DFT results

We ran DFT-r2SCAN on Ta7Nb3 in C2/m (using the Nb3Mo7 cell parameters) and found that its near-Fermi-level density of states (DOS, window half-width ≈ 0.2 eV) is 1.147 states/eV per atom.
We ran OFR2 on In2Cd2AuIr in P4/mmm and found that its near-Fermi-level density of states (DOS, window half-width ≈ 0.4 eV) is 0.456 states/eV per atom.
When AuFe4Mo in F-43m is calculated with DFT-HSE06 (remark: doubtful), the calculated VBM–CBM gap is 0.00 eV.
When WFe2Pt in I-4m2 is calculated with DFT-HSE06, the calculated VBM–CBM gap is 0.00 eV.